{"compound": "barium zinc silicide (BaZnSi3)", "space_group": "#107", "system": "using the BaZnAl3 cell parameters", "method": "r2SCAN", "avg. NN distance rNN [Å]": 2.715, "Si-site bond distance averaged over the first neighbor shell [Å]": 2.577}